Simulation summary

r2SCAN+rVV10 gives Ba2SrPt in Cmmm, #65 a Bader volume averaged over Ba sites of 46.6 Å³, a Bader volume averaged over Sr sites of 50.5 Å³ and a Bader volume averaged over Pt sites of 50.0 Å³.